CrZnLa2O6 (11-20) surface (#148), film 8.3 angstroms in thickness by HSE => EA 4.17 eV
AgScSe2 (001) surface (#19), film 6.5 angstroms in thickness by GGA-PBEsol => EA 4.44 eV
Cu2CaSi (11-20) surface (#166), film 4.1 angstroms in thickness by HSE (remark: doubtful) => EA 3.47 eV
AuCs3Ge4 (100) surface (#59), film 10.7 angstroms in thickness by r²SCAN => EA 2.11 eV
ordered Mg0.25Hg0.75S0.75Se0.25 (11-20) surface (#160), film 10.4 angstroms in thickness by r²SCAN => EA 4.67 eV
delafossite copper aluminum dioxide (11-20) surface (#166), film 5.7 angstroms in thickness by GGA-PBEsol => EA 3.17 eV
ZrCu2Na2S4 (001) surface (#12), film 6.5 angstroms in thickness by vdW-DF-cx => EA 2.69 eV
PtZnLa2O6 (11-20) surface (#148), film 8.5 angstroms in thickness by GGA-PBEsol => EA 4.85 eV